{"formula": "Li3VO4·8H2O", "sg": "P1, #1", "xc": "r2SCAN+rVV10", "elastic constant C11 [GPa]": 72.4, "elastic constant C12 [GPa]": 29.9, "elastic constant C13 [GPa]": 29.2, "elastic constant C22 [GPa]": 61.9, "elastic constant C23 [GPa]": 36.7, "elastic constant C33 [GPa]": 61.2}
{"formula": "SrPtSi", "sg": "P213, #198", "xc": "r²SCAN", "ΔHf [eV/atom]": -1.1}
{"formula": "BaMn(SeO4)2", "sg": "R-3", "xc": "r2SCAN+U", "B/G": 1.85, "P-wave velocity VP [km s⁻¹]": 4.36, "transverse elastic wave velocity vt [km s⁻¹]": 2.44, "Debye sound velocity vD [km s⁻¹]": 2.72, "Debye temperature [K]": 334, "minimum lattice thermal conductivity κ_min [W/(m·K)]": 0.88}
{"formula": "K2CaSi2O5(CO3)", "sg": "P6322, #182", "xc": "r²SCAN", "number of electrons in occupied 2p states per O atom": 5.1, "occupied O 2p band centre relative to the VBM [eV]": -3.32}
{"formula": "Ti3Zn4", "sg": "R-3, #148", "xc": "r²SCAN", "number of electrons in occupied 3d states per Ti atom": 3.3, "occupied Ti 3d band centre relative to EF [eV]": -1.43, "number of electrons in occupied 3d states per Zn atom": 9.9, "occupied Zn 3d band centre relative to EF [eV]": -7.43}
{"formula": "IrPd3Al4", "sg": "P4/mmm, #123", "xc": "r²SCAN", "remark": "metallic, and in good metals electrons carry most of the heat", "Wiedemann–Franz electronic thermal conductivity at 300 K [W/(m·K)]": 66, "B/G": 2.79, "P-wave velocity VP [km s⁻¹]": 5.50, "transverse elastic wave velocity vt [km s⁻¹]": 2.71, "Debye sound velocity vD [km s⁻¹]": 3.04, "Debye temperature [K]": 376, "minimum lattice thermal conductivity κ_min [W/(m·K)]": 1.0}
{"formula": "KHg2AlSe4", "sg": "I222, #23", "xc": "r2SCAN+rVV10 shifted to the HSE06 gap", "long-wavelength limit of the optical refractive index n∞": 2.46, "high-frequency dielectric constant ε∞": 6.04, "RI at 589 nm": 2.69, "long-wavelength birefringence": 0.482, "birefringence value (Δn) at λ = 589 nm": 0.584, "E_onset (direct absorption, α = 1/μm) [eV]": 2.43}
{"formula": "SrCaPtAg", "sg": "Amm2, #38", "xc": "r²SCAN", "spectral width of the hyperbolic regime [eV]": 0.00, "mean imaginary part of the interband dielectric function from 800 to 2500 nm": 13}
{"formula": "Cs2PdAs2", "sg": "Cmcm", "xc": "r2SCAN+rVV10", "pressure coefficient of the band gap dE_g/dP [meV/GPa]": -115, "computed band gap volume deformation potential [eV]": 2.60, "computed V(∂Eg^dir/∂V) [eV]": 3.25, "bulk modulus under hydrostatic loading [GPa]": 22.6}
{"formula": "TlInPaBr6", "sg": "P-31c, #163", "xc": "r2SCAN+rVV10", "computed band gap Eg [eV]": 1.2}
{"formula": "ScZrGe2", "sg": "Amm2, #38", "xc": "r²SCAN", "⟨V_Bader⟩(Sc) [Å^3]": 11.6, "⟨V_Bader⟩(Zr) [Å^3]": 16.0, "⟨V_Bader⟩(Ge) [Å^3]": 24.0}
{"formula": "Ag5Al", "sg": "P-62m, #189", "xc": "r²SCAN", "(ρλ)_max (worst transport axis) [×10⁻¹⁶ Ω m²]": 12.0}
{"formula": "Y2AuSi3", "sg": "Fmmm, #69", "xc": "r²SCAN", "intensity reflection coefficient at 450 nm [%]": 47, "intensity reflection coefficient at 550 nm [%]": 52, "intensity reflection coefficient at 633 nm [%]": 52, "intensity reflection coefficient at 650 nm [%]": 52}
{"formula": "Ba6PdSb2N", "sg": "P21/c, #14", "xc": "HSE", "computed band gap Eg [eV]": 0.0}
{"formula": "LuPS4", "sg": "P21/c, #14", "xc": "r2SCAN+rVV10", "elastic constant C46 [GPa]": -7.4}
{"formula": "SrMgRh", "sg": "I4/mmm, #139", "xc": "r²SCAN", "ΔHf [eV/atom]": -0.3}
{"formula": "Ba3Te2F2", "sg": "C2/m", "xc": "r2SCAN+rVV10", "ΔHf [eV/atom]": -3.0}
{"formula": "Hf3BSe3", "sg": "P21/m, #11", "xc": "r²SCAN", "closest Hf–B contact distance [Å]": 2.36, "closest Hf–Se contact distance [Å]": 2.63}
{"formula": "Ba2AlSiP", "sg": "P21/m, #11", "xc": "r2SCAN+rVV10", "electron density-of-states effective mass [m_e]": 1.6, "effective DOS Nc (T = 300 K) [cm^-3]": 5e+19, "gap to the next-higher conduction band [eV]": 0.00, "effective mass of a hole (m*h) [m_e]": 0.34, "m*_DOS,h [m_e]": 0.81, "effective density of states in the valence band at 300 K [cm^-3]": 1.8e+19}
{"formula": "PdCu6Au", "sg": "P4/mmm, #123", "xc": "r²SCAN", "ε″ (interband, 3 eV)": 8.6, "ε″ (interband, 5 eV)": 5.4}
{"formula": "CsNaCeBr6", "sg": "P-31c", "xc": "r2SCAN+rVV10", "ΔHf [eV/atom]": -1.8}
{"formula": "Cs3NaPt2(CN)8·3H2O", "sg": "C2/c", "xc": "r2SCAN+rVV10", "ΔHf [eV/atom]": -0.5}
{"formula": "MgZr4Cu", "sg": "P4/mmm, #123", "xc": "r²SCAN", "intensity reflection coefficient at 450 nm [%]": 60, "intensity reflection coefficient at 550 nm [%]": 56, "intensity reflection coefficient at 633 nm [%]": 60, "intensity reflection coefficient at 650 nm [%]": 61}
{"formula": "AlCr2VS6", "sg": "R3, #146", "xc": "r²SCAN", "average spin moment per V atom including induced moments [Bohr magnetons]": 2}